According to WC, the Ba-Ag-Zn compound BaAg2Zn2 [I4/mmm] has an electronic density of states near the Fermi level (within about 0.2 eV) of 0.434 states/eV per atom.
At the DFT-r2SCAN level, Li3UO4 (lithium uranium oxide) [I4/mmm] shows a highest spin moment of any atom of 1.088 μ_B.
At the SCAN+rVV10 level, a neutral Sc self-interstitial (Sc_i) in Sc-Ti-Ga compound Sc2TiGa9 [P4/mmm] (relative to the pure elements, supercell of 24 atoms) (remark: doubtful: it includes the strain energy of another functional's geometry) shows a defect formation energy of 2.2 eV.
At the MS0 level, Ba4LiAg3Cu4As8 [I-42m] (remark: doubtful: it includes the strain energy of another functional's geometry) shows a ΔHf of -0.6 eV/atom.